Calculated properties

gas-phase oxygen transfer MoO2(acac)2 + CO → MoO(acac)2 + CO2, acac: acetylacetonate by ωB97M-V//ωB97X-D3(BJ) (remark: spin-contaminated) => Eckart tunneling factor at the highest transition state (100 °C) 2.3, Eckart tunneling factor at the highest transition state (200 °C) 1.6, Eckart tunneling factor at the highest transition state (300 °C) 1.4, Eckart tunneling factor at the highest transition state (400 °C) 1.3
gas-phase protolysis CoCp(CO)2 + CH3OH → Co(CH3O)(CO)2 + CpH by ωB97M-V//ωB97X-D3(BJ) => Eckart tunneling factor at the highest transition state (100 °C, triplet path) 1, Eckart tunneling factor at the highest transition state (200 °C, triplet path) 1, Eckart tunneling factor at the highest transition state (300 °C, triplet path) 1, Eckart tunneling factor at the highest transition state (400 °C, triplet path) 1
the gas-phase abstraction CuCl + CH3 → Cu + CH3Cl by ωB97M-V//ωB97X-D3(BJ) => Eckart tunneling factor at the highest transition state (100 °C) 1.2, Eckart tunneling factor at the highest transition state (200 °C) 1.1, Eckart tunneling factor at the highest transition state (300 °C) 1.1, Eckart tunneling factor at the highest transition state (400 °C) 1.1
gas-phase reaction MoO2Br2 + SiH3OSiOSiH3 → MoO2(SiBr(OSiH3)2)Br, second reactant: a molecular model of a twofold Si, which is a silylene; surface modeled: silica by ωB97M-V//ωB97X-D3(BJ) => Eckart tunneling factor at the highest transition state (100 °C) 1, Eckart tunneling factor at the highest transition state (200 °C) 1, Eckart tunneling factor at the highest transition state (300 °C) 1, Eckart tunneling factor at the highest transition state (400 °C) 1